Simulation summary

When the removal of SH from gaseous In(SH)<sub>2</sub> to leave In(SH) is calculated with B2GP-PLYP-D3(BJ)//ωB97X-D3(BJ) (remark: not checked against measurements), the bond dissociation energy at 0 K is 1.33 eV.
When a top Mn atom (originally bonded to 5 Cl) carrying 2 CO on MnCl<sub>2</sub> surface with (10-14) orientation (simulation cell with a 1.58 nm² cross-section parallel to the surface) is calculated with r2SCAN+rVV10 (remark: a state may be metastable), the q<sub>Bader</sub>(Mn) is 1.45 e, the total net charge on the ligands (Bader) is -0.04 e, the outward movement of the Mn atom is 0.35 Å, the d<sub>min</sub>(Mn–surface) is 2.47 Å and the number of remaining Mn–surface bonds is 4.